Formula & Symmetry & Theory & Result \\
\hline
La2RhPt3Al4 & P-4m2 & r²SCAN & lightness (L*) 77; color coordinate a* 0.00; CIELAB b* 4; chroma C* 4 \\
LaCu4Ag8 & I4/mmm, tetragonal & r²SCAN & real part of the dielectric constant at a wavelength of 633 nm -13; imaginary permittivity ε″ at 633 nm 8.8 \\
InBi5 & Cmmm, orthorhombic & r2SCAN+rVV10 & real part of the dielectric constant at a wavelength of 633 nm -27; imaginary permittivity ε″ at 633 nm 25 \\
Cu3Ag & P21/m & r²SCAN & main component Vzz of the EFG tensor at Ag -0.79 ×10²¹ V/m²; ηQ(Ag) 0.64 \\